Computed values

Q: What does optB88-vdW//rev-vdW-DF2 give for the reaction Al(acac)(CH3)* → Al(CH3)* + acac* on Al/Ru-terminated RuAl(110) (acac: acetylacetonate) (remark: the same calculation in rev-vdW-DF2 missed its lab check; DFT didn't follow the whole path)?
A: The activation energy from the adsorbed reactant is 0.69 eV.

Task: estimate the RPBE//rev-vdW-DF2 result for the elementary step SiCl3OCH(CH2N(CH3)2)(CH3)* → Cl* + SiCl2OCH(CH2N(CH3)2)(CH3)* on Ni/Si-terminated NiSi(010), axis setting b < a < c (remark: the surface itself rearranges; it probably has a faster way to split; may include a sideways shift of the top layer, which this method favours; DFT didn't follow the whole path).
Answer: activation energy from the adsorbed reactant 1.04 eV

Q: What does RPBE//rev-vdW-DF2 give for AlH(CH3)2* dissociation to Al(CH3)2* and H* on the Al/Co-terminated CoAl(110) surface at a preadsorbed Al coverage of 14.3 nm⁻² (0.91 nm² cell) (remark: it may split as it lands)?
A: The activation energy from the adsorbed reactant is 0.17 eV.

Task: estimate the r2SCAN+rVV10//rev-vdW-DF2 result for *CHCCHCHCHCC → *CCCHCHCHCC + *H over Rh(100) (remark: the same calculation in rev-vdW-DF2 missed its lab check).
Answer: activation energy from the adsorbed reactant 0.88 eV